First-principles data

At the r2SCAN ΔSCF on r2SCAN+rVV10 geometries level, a C atom (bonded to H and 2 C, and to 2 Ru of the surface) of intact adsorbed 3-hexyne on Ru(0001), with a full layer of H in fcc hollows (coverage 0.99 per nm²) (remark: not checked against measurements; at best metastable, as a reacted form is lower; a bond of the surface opens) shows a core-level C 1s binding-energy shift (relative to C bonded to 2 C in gaseous hexyne, after adding the adsorbate-free surface's work function) of -0.66 eV, an initial-state part of the C 1s shift (relative to C bonded to 2 C in gaseous hexyne, after adding the adsorbate-free surface's work function) of 2.60 eV and a final-state (screening) part of the C 1s shift (relative to C bonded to 2 C in gaseous hexyne, after adding the adsorbate-free surface's work function) of -3.26 eV.
At the r2SCAN ΔSCF on r2SCAN+rVV10 geometries level, a C atom (in C6H16HfN2; bonded to 3 H and N; C-N 1.47 Å) of the adsorbed product of the step O-H* + O-Hf(NEtMe)3* → (O)2Hf(NEtMe)2* + HNEtMe (earlier: Hf(NEtMe)4 binds at O-H and loses NEtMe as HNEtMe) on hydroxylated (-111) face of monoclinic-phase HfO2 bearing 2.3 terminal and 2.3 bridging OH groups per square nanometer (at a coverage of 0.76/nm²) (remark: not checked against measurements; the product may have lower forms) shows a core-level C 1s binding-energy shift (relative to C bonded to 3 H and N in gaseous Hf(NEtMe)4) of -0.95 eV, an initial-state part of the C 1s shift (relative to C bonded to 3 H and N in gaseous Hf(NEtMe)4) of 0.00 eV and a final-state (screening) part of the C 1s shift (relative to C bonded to 3 H and N in gaseous Hf(NEtMe)4) of -0.95 eV.
At the HSE06 ΔSCF on r2SCAN+rVV10 geometries level, a C atom (bonded to 3 H and C; 1.8 Å below the adsorbate-free surface's top heavy atom) of intact adsorbed Hf(MeCp)2Me(OMe) on dried a-SiO2 with strained, exposed Si atoms and 1.4 free OH groups per nm² (at a coverage of 0.69/nm²) (remark: not checked against measurements; one small patch, and a learned potential made the glass; the surface is metastable, as it has a lower form) shows a core-level C 1s binding-energy shift (relative to C bonded to 3 H and C in gaseous Hf(MeCp)2Me(OMe)) of -0.63 eV.
According to r2SCAN ΔSCF on r2SCAN+rVV10 geometries, a C atom (in C2H4; bonded to 2 H and C, and to 2 Mo of the surface) of the adsorbed product of the step Et* → CH2=CH2* + H* (earlier: Et is adsorbed alone) on pristine molybdenum (110) substrate (at a coverage of 0.89/nm²) (remark: not checked against measurements; the product may have lower forms) has a core-level C 1s binding-energy shift (relative to C bonded to 3 H and C in gaseous C2H6, after adding the adsorbate-free surface's work function) of -2.12 eV, an initial-state part of the C 1s shift (relative to C bonded to 3 H and C in gaseous C2H6, after adding the adsorbate-free surface's work function) of 1.74 eV and a final-state (screening) part of the C 1s shift (relative to C bonded to 3 H and C in gaseous C2H6, after adding the adsorbate-free surface's work function) of -3.86 eV.
At the r2SCAN ΔSCF on r2SCAN+rVV10 geometries level, a C atom (bonded to H and 2 C, and to Ir of the surface) of intact adsorbed acetylacetone (enol) on 0.25 ML O(fcc)/Ir(111)-(2×2) (at a coverage of 0.98/nm²) (remark: not checked against measurements; a bond of the surface opens) shows a core-level C 1s binding-energy shift (relative to C bonded to H and 2 C in gaseous Hacac, after adding the adsorbate-free surface's work function) of -1.10 eV, an initial-state part of the C 1s shift (relative to C bonded to H and 2 C in gaseous Hacac, after adding the adsorbate-free surface's work function) of 1.66 eV and a final-state (screening) part of the C 1s shift (relative to C bonded to H and 2 C in gaseous Hacac, after adding the adsorbate-free surface's work function) of -2.76 eV.
At the PBEsol ΔSCF on r2SCAN+rVV10 geometries level, a C atom (bonded to 3 F and C; one of 2 alike) of intact adsorbed hexafluoroacetylacetone (enol) on amorphous Al2O3 with 7.2 OH per nm² (coverage 0.90 per nm²) (remark: not checked against measurements; one small patch, and a learned potential made the glass; the surface is metastable, as it has a lower form; less sure, as electrons probably drifted into a level that the hole pulls down) shows a core-level C 1s binding-energy shift (relative to C bonded to 3 F and C in gaseous Hhfac, 1.34, 1.34, 1.34 and 1.52 Å from its heavy neighbours) of -1.23 eV.